DFT results

## Mg-Ag-Al compound MgAgAl [Imma, #74]
r²SCAN results
average atomic basin volume of magnesium from Bader analysis: 6.9 Å³
average atomic basin volume of silver from Bader analysis: 28.7 Å³
average atomic basin volume of aluminum from Bader analysis: 18.6 Å³

## aluminum selenide Al₂Se₃ [Cc, #9]
r2SCAN+rVV10 results
average atomic basin volume of aluminum from Bader analysis: 6.4 Å³
average atomic basin volume of selenium from Bader analysis: 36.9 Å³

## Pa-Sc-Fe compound PaSc₂Fe₂ [Immm, #71]
r²SCAN results
average atomic basin volume of protactinium from Bader analysis: 26.1 Å³
average atomic basin volume of scandium from Bader analysis: 12.1 Å³
average atomic basin volume of iron from Bader analysis: 19.7 Å³

## C₁₇H₁₆N₂O [P1, #1]
r2SCAN+rVV10 results
average atomic basin volume of carbon from Bader analysis: 9.9 Å³
average atomic basin volume of hydrogen from Bader analysis: 6.0 Å³
average atomic basin volume of oxygen from Bader analysis: 15.2 Å³
average atomic basin volume of nitrogen from Bader analysis: 16.4 Å³